Calculated properties

Crystal, Symmetry, Theory, Calculated energy gap [eV]
CaMgAgAlS4, I-4, GW (G₀W₀@r2SCAN), 3.74